Q: What does r2SCAN+rVV10 give for C32H36N8O2Tl2 [P-1]?
A: The mean electron mass is 9.30 electron masses.

Task: estimate the r²SCAN result for Hf6RhSb2 [P-62m].
Answer: electrons per atom (filled shells, Sb 5p) 3.6 and band centre from the Fermi level (filled shells, Sb 5p) -3.97 eV

Task: estimate the r2SCAN+U result for the potassium bismuth plutonium oxide K2BiPuO6 [Fm-3m].
Answer: calculated least direct gap 1.40 eV and calculated band gap with spin-orbit coupling 0.67 eV

Q: What does r2SCAN+rVV10 give for the erbium cobalt bromide Er6CoBr10 [P-1]?
A: The electron mass (at 13° from [01−1]) is 5.2 m_e, the electron mass (at 15° from [1−1−1]) is 7.3 m_e and the electron mass (at 17° from [111]) is 14 m_e.

Task: estimate the r²SCAN result for intermetallic La5In4Ga [P4/mmm].
Answer: volume 30.1 Å³ per atom

Task: estimate the r²SCAN result for Ag2CuGeS4 [Pmn21].
Answer: states at the Fermi level 0.66 per eV per atom

Q: What does r²SCAN give for Ca2ZnSn [P21/m]?
A: The elastic constant (C11) is 82.2 GPa, the elastic constant (C12) is 24.5 GPa, the elastic constant (C13) is 19.6 GPa, the elastic constant (C22) is 79.5 GPa, the elastic constant (C23) is 27.2 GPa and the elastic constant (C33) is 55.3 GPa.

Q: What does r2SCAN+U give for MgFe2SbO6 [P1]?
A: The energy above hull is 43 meV/atom, the density is 5.43 g/cm³ and the formation energy with spin-orbit coupling is -1.928 eV/atom.

Q: What does r²SCAN give for the platinum scandium sulfide PtSc6S4 [Cmcm]?
A: The elastic constant (C44) is 45.5 GPa, the elastic constant (C55) is 58.6 GPa and the elastic constant (C66) is 80.4 GPa.

Task: estimate the r²SCAN result for the lead iridium oxide PbIr2O6 [P-31m].
Answer: energy of formation -0.92 eV per atom

Q: What does r2SCAN+rVV10 give for the lead tin bromide PbSn2Br6 [R-3m]?
A: The energy above hull is 49 meV/atom, the cohesive energy is 2.96 eV/atom, the density is 4.98 g/cm³ and the formation energy with spin-orbit coupling is -0.818 eV/atom.

Q: What does r²SCAN give for Ti4PdCu [Cmmm]?
A: The elastic constant (C44) is 82.5 GPa, the elastic constant (C55) is 83.9 GPa and the elastic constant (C66) is 82.6 GPa.

Task: estimate the r²SCAN result for the magnesium iridium zinc silicide MgIrZnSi [P63mc].
Answer: shear modulus 77.9 GPa, Young's modulus 197 GPa, Poisson ratio 0.27, density 8.32 g/cm³, hydrostatic bulk modulus 134 GPa and universal anisotropy index 0.30

Task: estimate the r2SCAN shifted to the HSE06 gap result for CaTi3O7 [Pnma].
Answer: refractive index at long wavelengths 1.94, electronic permittivity 3.76, refractive index at 589 nm 1.98, birefringence at long wavelengths 0.203, birefringence at 589 nm 0.212 and Abbe number 35

Task: estimate the r²SCAN result for intermetallic Ba2Pt4AgSn3 [P-4m2].
Answer: reflectance (450 nm) 42 %, reflectance (550 nm) 55 %, reflectance (633 nm) 57 % and reflectance (650 nm) 57 %

Task: estimate the r²SCAN result for intermetallic CuSn4 [I4/mmm].
Answer: interband ε2 (0.5 eV) 109, interband ε2 (0.75 eV) 64, interband ε2 (1 eV) 53, interband ε2 (1.25 eV) 37, interband ε2 (1.5 eV) 26 and interband ε2 (2 eV) 14

Task: estimate the r2SCAN shifted to the HSE06 gap result for the strontium yttrium niobium oxide Sr2YNbO6 [C2/m].
Answer: refractive index at 589 nm (along b) 2.04, refractive index at 589 nm (at 5° from a) 2.05 and refractive index at 589 nm (nearly perpendicular to the ab plane) 2.06

Q: What does r2SCAN+U+rVV10 shifted to the HSE06 gap give for the potassium yttrium iron chloride KYFeCl6 [C2]?
A: The onset of direct absorption at 1 per μm is 5.18 eV, the calculated onset above band gap is 1.43 eV, the onset of direct absorption at 10 per μm is 5.73 eV, the direct absorption at 589 nm is 0.00 per μm and the efficiency of an ideal solar cell 0.5 μm thick by direct absorption is 0.0 %.

Task: estimate the r2SCAN+rVV10 result for Cr2TaS6 [C2/m].
Answer: states at the Fermi level per eV per atom of its element (Cr 3d) 0.40, states at the Fermi level per eV per atom of its element (Ta 5d) 0.19 and states at the Fermi level per eV per atom of its element (S 3p) 0.27

Q: What does r²SCAN give for the vanadium beryllium hydride VBeH [Cmcm]?
A: The resistivity times mean free path along worst axis is 44.9 ×10⁻¹⁶ Ω m².

Q: What does r2SCAN+rVV10 give for Rb4LiPa3Te8 [R-3m]?
A: The volume is 37.3 Å³ per atom.

Task: estimate the r²SCAN result for Sr2GeSi [Amm2].
Answer: shear modulus 32.5 GPa, Young's modulus 78.4 GPa, Poisson ratio 0.21, density 4.06 g/cm³, hydrostatic bulk modulus 44.3 GPa and universal anisotropy index 0.22

Q: What does r²SCAN give for the strontium yttrium copper oxide Sr2YCu3O6 [P4/mmm]?
A: The electron mass (in the ab plane) is 0.68 m_e and the electron mass (along c) is 13 m_e.

Q: What does r²SCAN give for Li2GaH5 [I41/amd]?
A: The r2SCAN gap without the coupling is 4.00 eV.